DFT results

PBEsol run on Y3Sc2InAs6 in P3m1, no. 156 finished: mean density of states in a window of roughly ±0.4 eV centred on E_F = 0.208 states/eV per atom, polycrystalline shear modulus in the Voigt-Reuss-Hill approximation = 43.19 GPa, VRH Young's modulus = 110.6 GPa, C11 = 144.7 GPa, C12 = 46.73 GPa, C13 = 59.42 GPa
PBE+rVV10L run on VNb2CN2 in C2/m, no. 12, at 8 GPa finished: mean density of states in a window of roughly ±0.4 eV centred on E_F = 0.506 states/eV per atom
PBEsol run on Co2NiPtGe2Si2 in Pmm2, no. 25 (remark: doubtful) finished: mean density of states in a window of roughly ±0.4 eV centred on E_F = 0.485 states/eV per atom, spin polarization ratio near the Fermi energy = -20.57 %
TPSS run on AgCuAs2S2 in Pmn21, -3% biaxial strain in the (010) plane, other dimensions held finished: mean density of states in a window of roughly ±0.4 eV centred on E_F = 0.076 states/eV per atom
r2SCAN run on SnFe3Ge2 in P-6m2, no. 187, spins ferromagnetic finished: mean density of states in a window of roughly ±0.4 eV centred on E_F = 0.519 states/eV per atom, spin polarization ratio near the Fermi energy = -6.91 %, highest spin magnetic moment among all atomic sites = 2.338 μB
PBE run on LaIr3 in R-3m, no. 166, at 12 GPa finished: mean density of states in a window of roughly ±0.4 eV centred on E_F = 0.841 states/eV per atom
LDA run on HMnO2 in P21/c, +3% uniaxial strain along [100], other dimensions held finished: mean density of states in a window of roughly ±0.4 eV centred on E_F = 0.443 states/eV per atom, spin polarization ratio near the Fermi energy = -86.95 %, highest spin magnetic moment among all atomic sites = 1.876 μB, energy difference ΔE with respect to the unstrained lattice = 6.882 meV per atom, σ (uniaxial, tension positive) = 11.20 GPa
PBEsol run on AgCuIn in Cm, no. 8, +2% biaxial strain in the (001) plane finished: mean density of states in a window of roughly ±0.4 eV centred on E_F = 0.242 states/eV per atom, energy difference ΔE with respect to the unstrained lattice = 2.376 meV per atom, direction-averaged in-plane stress σ_ip (positive for tension) = 0.854 GPa